Computed values

Compound, Symmetry, Method, Result
In2GaSn2, C2/m, r²SCAN, Ga–Sn nearest-neighbor distance 2.99 Å; In–Ga nearest-neighbor distance 3.05 Å
LaMg2Pd9, P4/mmm, r²SCAN, Mg–Pd nearest-neighbor distance 2.75 Å; closest Pd–Pd contact distance 2.76 Å; La–Pd nearest-neighbor distance 2.90 Å
Zr6RuIr, I4/mmm, r²SCAN, Zr–Ir nearest-neighbor distance 2.84 Å; Zr–Ru nearest-neighbor distance 2.84 Å; closest Zr–Zr contact distance 3.13 Å
Sb3SeBr4Cl3, P3m1, r2SCAN+rVV10, Sb–Cl nearest-neighbor distance 2.68 Å; Sb–Se nearest-neighbor distance 2.75 Å; Sb–Br nearest-neighbor distance 2.83 Å